First-principles data

Crystal & System & Functional & Remark & Result \\
\hline
wurtzite AlN with 16.7% Ca and 16.7% Hf on the cation sublattice & (0001) thin film under +2% biaxial strain, one quasirandom Al$_{32}$Ca$_{8}$Hf$_{8}$N$_{48}$ supercell, monodomain state & PBEsol & not checked against measurements & elastic modulus C11 244 GPa; elastic modulus C12 117 GPa; elastic modulus C13 109 GPa; elastic modulus C33 168 GPa; elastic modulus C44 89 GPa \\
polar orthorhombic (Pca21) Hf0.5Zr0.5O2 with Pb on 6.25% of the cation sites and compensating vacancies on 3.12% of the O sites & stress-free, one quasi-random Hf15Zr15Pb2O62 cell, single domain, axis 1 the long one and 3 along the polarization as counted from fluorite & r²SCAN+rVV10 & not checked against measurements & elastic modulus C11 351 GPa; elastic modulus C22 343 GPa; elastic modulus C33 343 GPa; elastic modulus C23 112 GPa; elastic modulus C13 99 GPa; elastic modulus C12 126 GPa \\
o-HfO$_{2}$ (Pca2₁, polar) with 1.56% of O sites vacant and uncompensated & single-domain (111)-oriented film, +2% biaxial strain, Hf$_{32}$O$_{63}$ supercell, axis 1 along the long axis, axis 3 along the polarization referenced to fluorite & r²SCAN+rVV10 & not checked against measurements & elastic modulus C11 334 GPa; elastic modulus C22 392 GPa; elastic modulus C33 382 GPa; elastic modulus C23 116 GPa; elastic modulus C13 87 GPa; elastic modulus C12 119 GPa \\
wurtzite GaN with 50% Sc on the cation sublattice & (0001) thin film under -2% biaxial strain, one quasirandom Ga$_{24}$Sc$_{24}$N$_{48}$ supercell, monodomain state & r²SCAN+rVV10 & not checked against measurements & elastic modulus C11 275 GPa; elastic modulus C12 156 GPa; elastic modulus C13 135 GPa; elastic modulus C33 203 GPa; elastic modulus C44 68 GPa \\
wurtzite GaN with 16.7% Mg and 16.7% Si on the cation sublattice & (0001) thin film under 0% biaxial strain, one quasirandom Ga$_{32}$Mg$_{8}$Si$_{8}$N$_{48}$ supercell, monodomain state & PBEsol & not checked against measurements & elastic modulus C11 322 GPa; elastic modulus C12 123 GPa; elastic modulus C13 94 GPa; elastic modulus C33 339 GPa; elastic modulus C44 88 GPa \\
wurtzite AlN with Sc on 25% of the cation sites & (0001) film at +1% biaxial strain, one quasi-random Al36Sc12N48 cell, single domain & PBEsol & not checked against measurements & elastic modulus C11 303 GPa; elastic modulus C12 139 GPa; elastic modulus C13 126 GPa; elastic modulus C33 198 GPa; elastic modulus C44 106 GPa \\
polar orthorhombic (Pca21) Hf0.5Zr0.5O2 with Mn on 6.25% of the cation sites and compensating vacancies on 3.12% of the O sites & stress-free, one quasi-random Hf15Zr15Mn2O62 cell, single domain, axis 1 the long one and 3 along the polarization as counted from fluorite & LDA & not checked against measurements & elastic modulus C11 371 GPa; elastic modulus C22 372 GPa; elastic modulus C33 375 GPa; elastic modulus C23 132 GPa; elastic modulus C13 126 GPa; elastic modulus C12 153 GPa \\
wurtzite Al$_{0.75}$Sc$_{0.25}$N in which Hf replaces 4.17% of the cations and C replaces 4.17% of the anions & zero stress, one Al$_{34}$Sc$_{12}$Hf$_{2}$C$_{2}$N$_{46}$ special quasirandom structure (SQS), single-domain & HSE06 & not checked against measurements & elastic modulus C11 325 GPa; elastic modulus C12 152 GPa; elastic modulus C13 130 GPa; elastic modulus C33 223 GPa; elastic modulus C44 109 GPa \\
polar Pca2₁ phase of HfO$_{2}$ with 3.12 cat.% Mg and compensating vacancies on 1.56% of O sites & (111) layer strained biaxially by -2%, random alloy modelled by a single Hf$_{31}$MgO$_{63}$ SQS, no domain walls, long axis as 1 and polarization direction as 3, fluorite taken as the nonpolar reference & PBEsol & not checked against measurements & elastic modulus C11 419 GPa; elastic modulus C22 401 GPa; elastic modulus C33 390 GPa; elastic modulus C23 139 GPa; elastic modulus C13 137 GPa; elastic modulus C12 173 GPa \\
Ce-substituted Pca2₁ Hf$_{0.5}$Zr$_{0.5}$O$_{2}$, 6.25% of cation sites & (111) layer strained biaxially by 0%, random alloy modelled by a single Hf$_{15}$Zr$_{15}$Ce$_{2}$O$_{64}$ SQS, no domain walls, long axis as 1 and polarization direction as 3, fluorite taken as the nonpolar reference & r²SCAN+rVV10 & not checked against measurements & elastic modulus C11 379 GPa; elastic modulus C22 395 GPa; elastic modulus C33 383 GPa; elastic modulus C23 132 GPa; elastic modulus C13 116 GPa; elastic modulus C12 151 GPa \\
Sn-substituted Pca2₁ HfO$_{2}$, 25% of cation sites & 0 GPa, Hf$_{24}$Sn$_{8}$O$_{64}$ quasirandom supercell, single configuration, single domain, 1-axis on the long axis, 3-axis on the polarization vector as defined from cubic fluorite & LDA & not checked against measurements & elastic modulus C11 309 GPa; elastic modulus C22 393 GPa; elastic modulus C33 378 GPa; elastic modulus C23 124 GPa; elastic modulus C13 77 GPa; elastic modulus C12 127 GPa \\
wurtzite ZnO with Cd on 8.33% of the cation sites & stress-free, one quasi-random Zn44Cd4O48 cell, single domain & r2SCAN & not checked against measurements & elastic modulus C11 201 GPa; elastic modulus C12 126 GPa; elastic modulus C13 112 GPa; elastic modulus C33 208 GPa; elastic modulus C44 36 GPa \\
polar orthorhombic (Pca21) ZrO2 with La on 6.25% of the cation sites and compensating vacancies on 1.56% of the O sites & (001) film at -3% biaxial strain, one quasi-random Zr30La2O63 cell, single domain, axis 1 the long one and 3 along the polarization as counted from fluorite & r²SCAN+rVV10 & not checked against measurements & elastic modulus C11 406 GPa; elastic modulus C22 342 GPa; elastic modulus C33 381 GPa; elastic modulus C23 150 GPa; elastic modulus C13 145 GPa; elastic modulus C12 186 GPa \\
wurtzite AlN with 12.5% Zn and 12.5% Si on the cation sublattice & zero stress, one Al$_{36}$Zn$_{6}$Si$_{6}$N$_{48}$ special quasirandom structure (SQS), single-domain & LDA & not checked against measurements & elastic modulus C11 381 GPa; elastic modulus C12 142 GPa; elastic modulus C13 113 GPa; elastic modulus C33 375 GPa; elastic modulus C44 106 GPa \\
wurtzite GaN with 16.7% Be and 16.7% Ti on the cation sublattice & zero stress, one Ga$_{32}$Be$_{8}$Ti$_{8}$N$_{48}$ special quasirandom structure (SQS), single-domain & PBEsol & not checked against measurements & elastic modulus C11 312 GPa; elastic modulus C12 130 GPa; elastic modulus C13 109 GPa; elastic modulus C33 299 GPa; elastic modulus C44 84 GPa \\
polar orthorhombic (Pca21) HfO2 with Y on 6.25% of the cation sites and compensating vacancies on 1.56% of the O sites & (001) film at -1% biaxial strain, one quasi-random Hf30Y2O63 cell, single domain, axis 1 the long one and 3 along the polarization as counted from fluorite & PBEsol & not checked against measurements & elastic modulus C11 405 GPa; elastic modulus C22 387 GPa; elastic modulus C33 394 GPa; elastic modulus C23 137 GPa; elastic modulus C13 131 GPa; elastic modulus C12 173 GPa \\